## orthorhombic CaSrGe$_2$O$_6$ (space group No. 51), 2 + 2 superlattice
HISS results
bulk elastic modulus: 220 GPa

## C11b AlCr$_2$
HSE06 results
formation enthalpy: 0.54 eV per atom
expt.: formation enthalpy = -32.7 kJ/mol (C11)

## L12 Pd$_3$Ti
TASK results
calculated E$_g$: 0.00 eV

## tetragonal NbSiAs (space group No. 129)
PBEsol results
formation enthalpy: -0.69 eV per atom

## Nb2SeS (space group Pmm2), 4 + 4 superlattice
SOGGA results
formation enthalpy: -0.90 eV per atom

## Na2GeO3 (space group Cmc21)
evGW0@r2SCAN results
calculated E$_g$: 6.21 eV

## rhombohedral RbCsBr$_2$Cl$_4$ (space group No. 166), 1 + 1 superlattice
PBEsol+D3 results
V/N: 30.1 Å³/atom

## monoclinic GaAlAgS$_3$Br (space group No. 6), 2 + 2 superlattice
LDA results
remark: doubtful: it includes the strain energy of another functional's geometry
formation enthalpy: -0.84 eV per atom

## Mg2C3 (space group C2/m)
HSEsol results
calculated E$_g$: 2.27 eV

## trigonal MgCa$_2$H$_6$ (space group No. 164)
LDA results
m$_h$* (harmonic average over directions): 0.333 mₑ

## ZrTiCo4 (space group F-43m)
PET-OMat-S (machine-learned potential) results
formation enthalpy: -0.31 eV per atom

## Ti4GeBCP (space group P3m1), 1 + 1 superlattice
r2SCAN results
ρ: 4.902 g cm⁻³
avg. NN distance r$_{NN}$: 2.298 angstrom
unit-cell edge length a: 3.195 angstrom
lattice constant c: 12.18 angstrom
average distance from C to its 6 nearest neighbors: 2.177 angstrom
average distance from B to its 6 nearest neighbors: 2.221 angstrom

## SrMgCu2 (space group P4/mmm)
HSE06 results
electronic density of states near the Fermi level (within about 0.4 eV): 0.344 states/eV per atom

## Nb2SiC (space group P63/mmc)
r2SCAN results
remark: doubtful: two programs disagree under PBEsol
extinction coefficient κ (λ = 589 nm): 3.940

## tetragonal VGd$_2$AsO$_8$ (space group No. 119), 1 + 1 superlattice
HISS results
remark: doubtful
m$_h$* (harmonic average over directions): 4.154 mₑ

## orthorhombic Au$_2$Li$_2$SeS (space group No. 38), 1 + 1 superlattice
r2SCAN results
formation enthalpy: -0.74 eV per atom